Calculated properties

the lithium cadmium gallium telluride LiCd2GaTe4 [#121] was studied in GGA-PBEsol (remark: without LO-TO splitting), where its highest phonon wavenumber at q = 0 (without LO–TO splitting) equals 309 cm-1.
the cesium vanadium sulfide CsVS2 [#15] (-1% [010] uniaxial strain) was studied in SevenNet-l3i5 (machine-learned potential) (remark: without LO-TO splitting), where its highest phonon wavenumber at q = 0 (without LO–TO splitting) equals 452 cm-1.
Within GGA-PBEsol, intermetallic NiAu4Ag [#123] (remark: without LO-TO splitting) is found to have a highest phonon wavenumber at q = 0 (without LO–TO splitting) of 220 cm-1.
Within PET-OMat-S (machine-learned potential), Ag2ZnSiS4 [I-4] (+0.8% uniaxial strain along [110]) (remark: without LO-TO splitting) is found to have a highest phonon wavenumber at q = 0 (without LO–TO splitting) of 471 cm-1.